DFT results

r²SCAN predicts that H bound to the Ta vacancy in tantalum carbide (TaC) (space group Fm$\bar{3}$m, No. 225) (H coordinated by 1 C) has a shortest H-C distance of 1.10 Å, a distance of H from the nearest ideal C site (an occupied one) of 1.09 Å and a distance of H from the nearest vacated Ta site of 1.1 Å.